Computed values

CdZnO2 (space group P-4m2); MACE-MPA-0 (machine-learned potential); B0 109 GPa
Hf3As2S3 (space group P-62m); PET-OMat-S (machine-learned potential); B0 96 GPa
TaNbP2 (space group Pc); PBE; B0 197 GPa
Cs4Sb3AsP2 (space group Cm); PET-OMat-S (machine-learned potential); B0 9 GPa
Tl3AsSeS2 (space group Cm); PET-OMat-S (machine-learned potential); B0 12 GPa
SrPbNb2O6 (space group Fm-3m); LDA; B0 211 GPa
ScBiSb2Te6 (space group Pm); MACE-MPA-0+D3(BJ) (machine-learned potential); B0 32 GPa
TiMoP (space group Pmn2_1); PET-OMat-S (machine-learned potential); B0 196 GPa
CoPtNi (space group P3m1); SevenNet-0 (machine-learned potential); B0 246 GPa
InGa2AlO6 (space group Cm); SevenNet-0 (machine-learned potential); B0 145 GPa
Zn7CdS2Se2Te4 (space group Pm); PET-OMat-S (machine-learned potential); B0 48 GPa
CoCu3 (space group Pm-3m); EAM (force field); B0 129 GPa